Computed values

Formula	Symmetry	System	experiment	Theory	Remark	Result
Rb2Ag4S3	C2/m	As substituting for S (site 2 of 3), 1 in 12	-	LDA	doubtful: it includes the strain energy of another functional's geometry	ΔE_sub 1.93 eV
Pb3SnS3Se	R3m	(11-20) surface, 4.2 Å film	-	LDA	-	computed Eg^dir 1.401 eV
trigonal MgCd3STe3	P3m1	-	-	GGA-PBEsol	-	lowest zone-center optical phonon frequency (negative if imaginary) 23.14 cm-1
trigonal Co2NiAl3 (11-20)	P3m1	film thickness 6.7 Å	-	HISS	-	magnetization M 0.63 Bohr magnetons per atom
orthorhombic Sr5Pb3F	Fmmm	-	-	r²SCAN	-	unit-cell parameter a 12.34 angstrom; b-axis length 12.35 angstrom; length of lattice vector c 15.95 angstrom
Pb7S2Se5	C2/m	Bi substituting for S, 1 in 6	-	GGA-PBEsol	-	computed occupied-unoccupied gap 0.000 eV
orthorhombic BaSi2	Pnma	V substituting for Si (site 2 of 3), 1 in 16	-	r²SCAN	-	unit-cell parameter a 8.936 angstrom; b-axis length 6.834 angstrom; length of lattice vector c 11.57 angstrom; average nearest-neighbor distance at the 3-coordinate dopant site 2.614 angstrom; atomic volume change ΔΩ/Ω0 -0.291 %
tetragonal VMoO5	P4/n	-	a = 6.608, c = 4.265 Å	GGA-PBEsol	-	unit-cell parameter a 6.573 angstrom; length of lattice vector c 4.443 angstrom